Ga2NP in P3m1, -1.2% [0001] uniaxial strain; DFT-r2SCAN; lowest optical phonon at the zone centre (negative if imaginary): 93.27 cm⁻¹